Relaxed structures from a DFT study of the step AlCl3 → AlCl2* + Cl* on bare Ir(111)

They can include metastable forms, forms that only their symmetry keeps from distorting, and reference structures, such as a clean host or a free molecule. Many lattices were held, and may come from another functional. Learned potentials proposed many of the starting structures, and made any amorphous part.

A slab (1 Al, 3 Cl and 64 Ir atoms), relaxed in r2SCAN+rVV10 with the first 32 atoms held:
68
Lattice="10.8437 0 0 -5.4218 9.3909 0 0 0 20" pbc="T T F"
Ir 0 1.565 4.75
Ir 2.711 1.565 4.75
Ir 5.422 1.565 4.75
Ir 8.133 1.565 4.75
Ir -1.356 3.913 4.75
Ir 1.356 3.913 4.75
Ir 4.066 3.913 4.75
Ir 6.777 3.913 4.75
Ir -2.711 6.261 4.75
Ir 0 6.261 4.75
Ir 2.711 6.261 4.75
Ir 5.422 6.261 4.75
Ir -4.066 8.608 4.75
Ir -1.356 8.608 4.75
Ir 1.356 8.608 4.75
Ir 4.066 8.608 4.75
Ir 1.356 0.783 6.964
Ir 4.066 0.783 6.964
Ir 6.777 0.783 6.964
Ir 9.488 0.783 6.964
Ir 0 3.13 6.964
Ir 2.711 3.13 6.964
Ir 5.422 3.13 6.964
Ir 8.133 3.13 6.964
Ir -1.356 5.478 6.964
Ir 1.356 5.478 6.964
Ir 4.066 5.478 6.964
Ir 6.777 5.478 6.964
Ir -2.711 7.826 6.964
Ir 0 7.826 6.964
Ir 2.711 7.826 6.964
Ir 5.422 7.826 6.964
Ir 6.781 2.345 9.147
Ir 5.425 4.695 9.143
Ir 1.357 7.034 9.143
Ir 4.075 7.035 9.147
Ir 2.715 9.384 9.149
Ir 2.715 0 9.155
Ir -1.326 2.332 9.18
Ir 4.045 2.335 9.175
Ir 1.364 2.357 9.183
Ir -2.706 4.688 9.153
Ir 0.02 4.692 9.173
Ir 2.72 4.696 9.196
Ir -1.347 7.04 9.155
Ir -4.069 7.055 9.188
Ir -5.418 9.383 9.154
Ir 0.005 9.389 9.159
Ir 5.442 1.566 11.341
Ir 8.122 1.563 11.335
Ir -1.378 3.917 11.333
Ir 6.783 3.91 11.336
Ir -2.703 6.244 11.34
Ir -0.01 6.281 11.332
Ir 5.432 6.256 11.345
Ir -1.32 8.591 11.332
Ir 1.363 8.611 11.338
Ir 4.038 8.599 11.334
Ir -0.051 1.578 11.363
Ir 2.764 1.565 11.359
Ir 1.335 3.931 11.422
Ir 4.126 3.889 11.385
Ir 2.708 6.316 11.377
Ir -4.058 8.555 11.363
Cl 1.36 0.724 13.247
Al 3.256 5.021 13.41
Cl 1.326 4.03 13.926
Cl 4.273 5.58 15.151

A slab (1 Al, 3 Cl and 64 Ir atoms), relaxed in rev-vdW-DF2 with the first 32 atoms held:
68
Lattice="10.8437 0 0 -5.4218 9.3909 0 0 0 20" pbc="T T F"
Ir 0 1.565 4.75
Ir 2.711 1.565 4.75
Ir 5.422 1.565 4.75
Ir 8.133 1.565 4.75
Ir -1.356 3.913 4.75
Ir 1.356 3.913 4.75
Ir 4.066 3.913 4.75
Ir 6.777 3.913 4.75
Ir -2.711 6.261 4.75
Ir 0 6.261 4.75
Ir 2.711 6.261 4.75
Ir 5.422 6.261 4.75
Ir -4.066 8.608 4.75
Ir -1.356 8.608 4.75
Ir 1.356 8.608 4.75
Ir 4.066 8.608 4.75
Ir 1.356 0.783 6.964
Ir 4.066 0.783 6.964
Ir 6.777 0.783 6.964
Ir 9.488 0.783 6.964
Ir 0 3.13 6.964
Ir 2.711 3.13 6.964
Ir 5.422 3.13 6.964
Ir 8.133 3.13 6.964
Ir -1.356 5.478 6.964
Ir 1.356 5.478 6.964
Ir 4.066 5.478 6.964
Ir 6.777 5.478 6.964
Ir -2.711 7.826 6.964
Ir 0 7.826 6.964
Ir 2.711 7.826 6.964
Ir 5.422 7.826 6.964
Ir 2.714 0 9.171
Ir 5.426 -0.001 9.173
Ir -1.329 2.333 9.195
Ir 4.047 2.338 9.19
Ir 6.78 2.346 9.163
Ir 1.362 2.356 9.198
Ir -2.707 4.689 9.167
Ir 0.017 4.693 9.187
Ir 2.718 4.697 9.209
Ir 5.424 4.695 9.159
Ir -1.349 7.041 9.169
Ir 1.357 7.036 9.16
Ir 4.073 7.036 9.164
Ir -4.068 7.054 9.202
Ir -5.418 9.384 9.169
Ir 2.714 9.386 9.164
Ir -0.05 1.577 11.387
Ir 2.761 1.567 11.383
Ir 5.441 1.566 11.37
Ir 8.12 1.564 11.365
Ir -1.378 3.918 11.363
Ir 1.335 3.93 11.445
Ir 4.121 3.891 11.411
Ir 6.783 3.911 11.366
Ir -2.704 6.245 11.37
Ir -0.01 6.279 11.362
Ir 2.706 6.313 11.404
Ir 5.43 6.256 11.374
Ir -4.06 8.557 11.388
Ir -1.324 8.593 11.361
Ir 1.36 8.612 11.368
Ir 4.04 8.601 11.363
Cl 1.358 0.722 13.295
Al 3.281 5.035 13.462
Cl 1.33 4.033 13.965
Cl 4.295 5.597 15.219

A slab (1 Al, 3 Cl and 64 Ir atoms), relaxed in PBEsol with the first 32 atoms held:
68
Lattice="10.8437 0 0 -5.4218 9.3909 0 0 0 20" pbc="T T F"
Ir 0 1.565 4.75
Ir 2.711 1.565 4.75
Ir 5.422 1.565 4.75
Ir 8.133 1.565 4.75
Ir -1.356 3.913 4.75
Ir 1.356 3.913 4.75
Ir 4.066 3.913 4.75
Ir 6.777 3.913 4.75
Ir -2.711 6.261 4.75
Ir 0 6.261 4.75
Ir 2.711 6.261 4.75
Ir 5.422 6.261 4.75
Ir -4.066 8.608 4.75
Ir -1.356 8.608 4.75
Ir 1.356 8.608 4.75
Ir 4.066 8.608 4.75
Ir 1.356 0.783 6.964
Ir 4.066 0.783 6.964
Ir 6.777 0.783 6.964
Ir 9.488 0.783 6.964
Ir 0 3.13 6.964
Ir 2.711 3.13 6.964
Ir 5.422 3.13 6.964
Ir 8.133 3.13 6.964
Ir -1.356 5.478 6.964
Ir 1.356 5.478 6.964
Ir 4.066 5.478 6.964
Ir 6.777 5.478 6.964
Ir -2.711 7.826 6.964
Ir 0 7.826 6.964
Ir 2.711 7.826 6.964
Ir 5.422 7.826 6.964
Ir 2.713 0.001 9.144
Ir 6.781 2.345 9.134
Ir -2.706 4.688 9.138
Ir 5.425 4.696 9.132
Ir -1.348 7.04 9.141
Ir 1.356 7.035 9.132
Ir 4.075 7.036 9.136
Ir -5.417 9.385 9.142
Ir 0.005 9.39 9.144
Ir 2.715 9.385 9.136
Ir -1.328 2.333 9.163
Ir 4.045 2.336 9.159
Ir 1.362 2.357 9.17
Ir 0.019 4.692 9.16
Ir 2.717 4.695 9.18
Ir -4.07 7.054 9.17
Ir -0.052 1.577 11.338
Ir 2.765 1.565 11.335
Ir 5.442 1.565 11.313
Ir 8.121 1.564 11.308
Ir -1.379 3.917 11.307
Ir 6.784 3.91 11.31
Ir -2.704 6.244 11.313
Ir -0.012 6.282 11.307
Ir 2.707 6.317 11.345
Ir 5.43 6.256 11.321
Ir -4.058 8.554 11.337
Ir -1.32 8.59 11.307
Ir 1.361 8.612 11.311
Ir 4.038 8.6 11.309
Ir 1.334 3.932 11.396
Ir 4.127 3.887 11.351
Cl 1.358 0.742 13.177
Al 3.27 5.027 13.384
Cl 1.318 4.013 13.858
Cl 4.207 5.543 15.188
